Calculated properties

Compound	Space group	Case	Theory	Remark	Result
gaseous GaBr3(thf)⁺	-	doublet, cation of: tribromo(tetrahydrofuran)gallium	ωB97X-D3(BJ)	-	maximum Hirshfeld spin population ρ_s(Br) 0.49; Hirshfeld spin population on the tetrahydrofuran ligand 0.00
amorphous InGaZnO4 with 6.9 OH per nm²	-	C atom (in a molecule with no bond to the surface; bonded to 3 C and Ru; one of 2 alike) of intact adsorbed Ru(EtCp)2, coverage 0.86 per nm²	r²SCAN+rVV10	one small patch, and a learned potential made the glass; the surface is metastable, as it has a lower form	shortest C–C bond 1.43 Å; d_max(C–C) 1.49 Å; d(C–Ru) 2.19 Å; Δz above the uppermost heavy atom of the adsorbate-free surface 2.8 Å
sigma-5 (210)[001] symmetric tilt grain boundary in fcc Ir with Mn impurity	-	one solute atom per 0.83 nm²	DFT-r2SCAN	not checked against measurements; the fracture surfaces are metastable	ΔE_seg,FS from substitutional bulk Ir, minimum-energy site on either fracture surface, negative if bound -0.98 eV
dissociative electron capture by Se(CF3)Cl in the gas phase giving SeCl + CF3⁻	-	-	ωB97M-V//ωB97X-D3(BJ)	not checked against measurements	thermodynamic threshold energy at 0 K 0.70 eV
Al3Lu	Pm-3m	Al on Lu's site paired with one Lu vacancy	RPBE	the same calculation in r2SCAN missed its lab check on diffusion in compounds; a lower path may exist	migration barrier E_m 2.97 eV; activation energy for diffusion (formation + migration), stoichiometric crystal at 300 °C 5.43 eV
a-InGaZnO (In:Ga:Zn = 1:3:6)	-	H atom (of a hydroxyl; nearest O at 0.976 and 2.00 Å; its O has Zn at 1.95 Å (which has 4 O), Zn at 2.00 Å (4 O), Zn at 2.33 Å (5 O)) at interstitial H (charge -1; as a hydroxyl; nearest metals Zn at 2.3 Å, Zn at 2.4 Å, Ga at 2.4 Å, Zn at 2.7 Å and Zn at 2.9 Å)	HSE06 on r²SCAN geometries	such values missed their lab check, which had only other elements; a learned potential made the glass; metals trap two of the electrons, and in HSE06 such forms are almost never as stable as charge +1	²H NMR quadrupolar coupling parameter C_Q 0.260 MHz; electric-field-gradient (EFG) asymmetry η 0.04
the gas-phase dissociation AlO(OH)⁻ → AlO + OH⁻	-	-	ωB97M-V//ωB97X-D3(BJ)	not checked against measurements	dissociation energy at 0 K 4.22 eV
dissociation step SiI3CH3(a) → CH3(a) + SiI3(a) on the Si-terminated C49-TiSi2(021) slab (bulk cell with a < c < b)	-	-	harmonic transition-state theory on RPBE//rev-vdW-DF2	the surface itself rearranges; an adsorbate has partly split; a lower path, on which other bonds change too, may exist; only an estimate, as no saddle converged	log10 of the site-normalized backward rate constant in s⁻¹ at unit coverages, 300 °C 1.4
pair of neutral H and Sr atoms in vacuum	-	lowest electronic state found, classical scattering by the repulsive part of the potential, Sr striking H at rest, by laboratory energy	scalar-relativistic r²SCAN	not checked against measurements	nuclear contribution to the stopping cross section at 8792 eV 221 eV Å²; nuclear contribution to the stopping cross section at 26377 eV 284 eV Å²; nuclear contribution to the stopping cross section at 87925 eV 309 eV Å²; nuclear contribution to the stopping cross section at 263774 eV 293 eV Å²
NiSi2	Fm-3m	slip by [100] on (001), between atomic planes 1.39 Å apart, under 3% tensile strain along the plane's normal, counting the work against that constant stress	RPBE on r²SCAN geometries	not checked against measurements	unstable stacking-fault energy, also relaxed sideways 1231 mJ/m²
MoO2Cl2 on CH3-precovered Mo(110) (3.6 CH3/nm²)	-	1.12 nm² cell	RPBE//rev-vdW-DF2	the same calculation in rev-vdW-DF2 missed its lab check on clean surfaces; it may split as it lands	shift in adsorption energy vs. the clean surface (positive if weaker) 0.43 eV
pristine Si(100) in the p(2×2) asymmetric-dimer structure	-	one impact of a neutral 5 eV Cl atom, incident along the normal, on a line that passes 1.79 Å from Si at the top and 0.84 Å from Si 1.4 Å below the top, slab at 0 K, depths below the host's highest atom, negative above it	r²SCAN molecular dynamics	one trajectory, not a mean	change in potential energy ΔU at t = 1.3 fs -0.77 eV; change in potential energy ΔU at t = 12.4 fs -1.28 eV; change in potential energy ΔU at t = 22.9 fs -2.11 eV; change in potential energy ΔU at t = 32.8 fs -2.77 eV; change in potential energy ΔU at t = 43.2 fs -0.40 eV; change in potential energy ΔU at t = 45 fs -0.25 eV
solid B3N3H3Br3 (SMILES BrB1NB(Br)NB(Br)N1)	-	molecular crystal, space group Pnma, 4 formula units per primitive cell	rev-vdW-DF2	this method missed its lab check on differences between like compounds	change in zero-point vibrational energy (ZPVE) upon sublimation -0.8 kJ mol⁻¹
a-Si3N4 with 4.3 NH2/nm² and 4.3 NH/nm²	-	etch step (*N)2SiF2 + HF(g) → (*N)SiF3 + *NH (HF breaking the Si-N back bond; once the site has reacted with 1 HF), at the Si that starts bonded to F at 1.59, F at 1.61, N at 1.73 and N at 1.75 Å, whose 1.73 Å bond breaks, 1.16 nm² cell	HSE06-D3(BJ)//r²SCAN+rVV10 with a CCSD(T) cluster correction	not checked against measurements; its edge-sharing tetrahedra may be unusually reactive; one patch of a glass that a learned potential made; one site of one small amorphous model; the surface is metastable, as it has a lower form	E_rxn (product minus isolated reactants) -0.10 eV
amorphous In-Ga-Zn oxide (In:Ga:Zn = 1:3:2)	-	O atom (bonded to 2 Ga and 1 Zn at 1.82 to 2.05 Å), defect-free, quenched sample 1	LAK on r²SCAN geometries	such values missed their lab check; a learned potential made the glass	¹⁷O quadrupole coupling C_Q (eQV_zz/h) 4.91 MHz
the reaction AlHI2* → AlI2* + H* on Al/Co-terminated CoAl(110)	-	-	harmonic transition-state theory on optB88-vdW//rev-vdW-DF2	the same calculation in rev-vdW-DF2 missed its lab check on barriers; an adsorbate has partly split; only an estimate, as no saddle converged	log10(k_1/s⁻¹), forward step, T = 200 °C 9.6; log10(k_1/s⁻¹), forward step, T = 300 °C 10.1; log10(k_1/s⁻¹), forward step, T = 400 °C 10.4
solid phase of WSF4	-	chain structure, space group Pca21, 8 formula units per primitive cell	rev-vdW-DF2	this method missed its lab check on differences between like compounds; melting and decomposition are ignored; this functional's sublimation energies depend on the pseudopotentials	log10 of the vapor pressure in Pa at -50 °C -0.5; log10 of the vapor pressure in Pa at 0 °C 2.2; log10 of the vapor pressure in Pa at 25 °C 3.2; log10 of the vapor pressure in Pa at 50 °C 4.1; equilibrium sublimation temperature at p = 1 Torr 271 K
a-InGaZnO (In:Ga:Zn = 3:1:1)	-	H atom (neighbours In at 1.91 Å (which has 5 O), Ga at 1.95 Å (4 O); nearest O at 1.99 and 2.27 Å) at interstitial H (charge 0; as H on metal; nearest metals In at 1.9 Å, Ga at 2.0 Å, Zn at 2.4 Å, In at 3.5 Å and Zn at 3.6 Å)	LAK on r²SCAN geometries	a learned potential made the glass; the structure isn't a minimum in HSE06; this form is never the stable one in HSE06	s-like net spin within the atom's PAW radius 0.167 electrons
Y-doped wurtzite AlN with Y on 4.17% of cation sites	-	stress-free, one quasi-random Al46Y2N48 cell	r²SCAN+rVV10	this method missed its lab check	electromechanical coupling coefficient k_t² 7.7 %
gas-phase dissociative electron attachment e⁻ + GaBr3(NHMe2) → GaBr2(NHMe2)⁻ + Br	-	-	PBE0-D3(BJ)//ωB97X-D3(BJ)	not checked against measurements	thermodynamic threshold energy at 0 K 1.50 eV
Al(SiH3)Cl2 → AlCl2 + SiH3 (gas phase)	-	-	PBE0-D3(BJ)//ωB97X-D3(BJ)	not checked against measurements	0 K bond dissociation energy 2.91 eV
4-layer stack of InSe in AbbA BccB CaaC AbbA stacking	-	sites lettered from the bottom, anions in capitals, doped by two symmetric gates, carriers at 300 K, atoms held fixed	rev-vdW-DF2	not checked against measurements	share of the conduction electrons in layer 3 from the bottom at n_2D = 1×10¹³ cm⁻² 0.27; share of the conduction electrons in layer 4 from the bottom at n_2D = 1×10¹³ cm⁻² 0.24; share of the conduction electrons in layer 1 from the bottom at n_2D = 3×10¹³ cm⁻² 0.25; share of the conduction electrons in layer 2 from the bottom at n_2D = 3×10¹³ cm⁻² 0.24; share of the conduction electrons in layer 3 from the bottom at n_2D = 3×10¹³ cm⁻² 0.25; share of the conduction electrons in layer 4 from the bottom at n_2D = 3×10¹³ cm⁻² 0.26
monoclinic HfO2	-	substitutional cerium on the hafnium site (CeHf), with the pure elements as reservoirs	rev-vdW-DF2 with HSE06 band edges	not checked against measurements	midgap formation energy 1.20 eV; ground-state defect charge for E_F − E_V = E_g/2 0.00 e
gaseous InEt(hmds)⁻	-	anion of: (bis(trimethylsilyl)amido)(ethyl)indium	ωB97M-V//ωB97X-D3(BJ)	-	multiplicity of the electronic ground state 1
regular Zn–O bond near the interface between amorphous InGaZnO4 and amorphous SiO2 on top of it	-	0.6 Å into the amorphous SiO2 from interface 1, total charge 0, reaction: Zn-O + HCl → Zn-Cl + H-O	HISS	one path at one site in one model; not checked against measurements	activation energy of the forward reaction 2.60 eV; reverse barrier 0.44 eV; reaction energy, ΔE 2.16 eV
bond-cleaving attack of water, assisted by H3PO4, on the Si–O bond of the SiON cluster model SiF3-OSi(NH2)3 in the aqueous phase	-	3 further explicit waters, etchant at 1 mol/L, associative path	ωB97M-V/C-PCM//B3LYP-D4	this method missed its lab check; in ωB97M-V/SMD it lies below a neighboring minimum, so is no barrier from that side	Gibbs energy ΔG of transition state 3 (hydrogen transfer step) with respect to infinitely separated reactants at 25 °C -18.0 kJ mol⁻¹; ΔG_TS4 relative to the sum of the isolated reactants (H transfer, T = 25 °C) 10.7 kJ mol⁻¹
gas-phase dissociative ionization e⁻ + B(CH2SiMe3)Cl2 → BCl2 + CH2SiMe3⁺ (rearranged) + 2 e⁻	-	-	B2GP-PLYP-D3(BJ)//ωB97X-D3(BJ)	not checked against measurements	thermodynamic threshold energy at 0 K 11.06 eV
cubic Au	#225	substitutional Bi on the Au site at the (111) intrinsic stacking fault	r²SCAN (VASP)	-	net atomic charge of Bi from Bader analysis, site nearest the fault plane 0.8 e; minimum Bi–Au separation for the site nearest the fault plane 2.994 Å; Bi off-site displacement (site nearest the fault plane) 0.02 Å; Bader charge of Bi far from the fault 0.8 e; smallest bismuth–gold separation well away from the fault 2.986 Å; distance of the Bi atom from its ideal site in the bulk-like region far from the fault 0.00 Å
the gas-phase reaction CrO2Cl2 → CrOCl2 + O	-	-	PBE0-D3(BJ)	-	reactant Cr-O distance to the leaving group 1.536 Å; total Wiberg-Mayer bond order to the dissociating ligand 1.91; relaxed force constant of the bond that breaks 905 N/m; q_Bader(LG), reactant (LG = leaving group) -0.59 e; electronic dissociation energy to frozen fragments 401 kJ mol⁻¹
orthorhombic Rh2Si	#62	(012) slab, outer planes as cut: Rh/Rh/Rh/Rh at depths of 0.0/0.1/0.7/0.8 Å, axes: 5.5 × 3.9 × 7.4 Å	RPBE//rev-vdW-DF2	not checked against measurements	γ_surf (at mid-range chemical potentials) 2.08 J m-2
perovskite SrTiO3 with 3 Ba for Sr in 4 formula units	-	lowest arrangement found, (111) film at 0% biaxial strain, space group Pm, pseudocubic axes a ≤ b ≤ c, single domain at 0 K and fixed strain	r²SCAN+rVV10 with PBEsol's Born charges and ε∞	this method missed its lab check; for one orientation of the dopants; the cell is polar, so this may be a frozen ferroelectric's response; omits the quantum motion that keeps real SrTiO3 non-polar	lowest principal value of the static dielectric constant κ 39.0; second-largest principal static dielectric constant 76.5; maximum static dielectric eigenvalue ε_max 96.9
polar dissociation of an isolated GeBrI2 molecule to GeI2⁺ and Br⁻ by electron impact	-	-	PBE0-D3(BJ)//ωB97X-D3(BJ)	not checked against measurements	thermodynamic threshold energy at 0 K 7.38 eV